formula & space group & system & method & result & experimental value \\
\hline
Y2GeBr2 & R-3m & - & DFT-LDA & volume 26.6 Å³/atom & - \\
LaZnPO & #166 & uniaxially strained by -4.5% along [11$\bar{2}$0] & HSE06 hybrid DFT & calculated smallest direct gap 1.885 eV; energy relative to the unstrained cell 18.54 meV/atom; uniaxial stress, positive in tension -7.155 GPa & unstrained LaZnPO (P4/nmm): band gap = 1.5 eV (approximate) \\